When the band of the Si-H stretch of SiH bonded to Ge and two Si (one mode per cell) at the reacting site after the step SiHCl3(g) → SiHCl2* + Cl* (at two bonded surface atoms (bare Ge and bare Ge)) on otherwise hydrogen-terminated Si(110) surface (1.3 nm² cell) is calculated with r²SCAN+rVV10 (remark: the product may have lower forms), the mean length of the stretching bonds is 1.489 Å and the Cartesian force constant between the bond's two atoms (along the bond) is 16.4 eV/Å².
When the band of the symmetric C-H stretch of CH3 bonded to C (one mode per cell) at the reacting site after the step Pt(MeCp)Me3 → Pt(MeCp)Me2* + Me* on Mo(110) (clean) (1.1 nm² cell) is calculated with r²SCAN+rVV10 (remark: other bonds also changed, which the equation doesn't show; the product may have lower forms), the mean length of the stretching bonds is 1.099 Å and the Cartesian force constant between the bond's two atoms (along the bond) is 28.3 eV/Å².
We ran PBEsol on the band of the antisymmetric C-H stretch of CH3 bonded to N (the lower in wavenumber of 2 such; 3 modes per cell) at the reacting site after the step Zn-O-H* + Hf(NMe2)4 → Zn-O-Hf(NMe2)3* + HNMe2 (earlier: ZnMe2 binds at O-H and loses Me as CH4, then H2O replaces the grafted group's Me with OH, releasing CH4) on α-cristobalite SiO2(101) with a single-silanol density of 4.9 nm⁻² (1.6 nm² cell) (remark: the product may have lower forms) and found that its mean length of the stretching bonds is 1.112 Å.
We ran r²SCAN+rVV10 on the band of the Si-N stretch of N bonded to two C, Hf and Si (mixed with the symmetric Si-C stretch of CH3 bonded to Si; symmetric N-C stretch of CH3 bonded to N; one mode per cell) at the reacting site after the step SiMe2(NMe2)2 → SiMe2(NMe2)* + NMe2* on bare monoclinic HfO2(-111) (1.3 nm² cell) (remark: the product may have lower forms) and found that its mean length of the stretching bonds is 1.804 Å, its Cartesian force constant between the bond's two atoms (along the bond) is 12.7 eV/Å² and its share of the named motion in the band is 31 %.
We ran PBEsol on the band of the antisymmetric N-H stretch of weakly hydrogen-bonded NH2 bonded to Si (3 modes per cell) at the reacting site before the step N-H* + Mo(NtBu)2(NMe2)2 → N-Mo(NtBu)2(NMe2)* + HNMe2 on (0001) surface of β-Si3N4 bearing 6.0 NH2 and 6.0 NH per square nanometer (1.5 nm² cell) and found that its mean length of the stretching bonds is 1.023 Å.
We ran r²SCAN+rVV10 on the band of the Al-O stretch of O bonded to Al and two Zn (one mode per cell) at the reacting site after the step O-AlCl2* + H2O → O-AlCl(OH)* + HCl (earlier: AlCl3 monomer binds at O-H and loses Cl as HCl) on a-InGaZnO4 surface at a coverage of 6.9 OH/nm² (1.2 nm² cell) (remark: one small patch, and a learned potential made the glass; the product may have lower forms) and found that its mean length of the stretching bonds is 1.732 Å.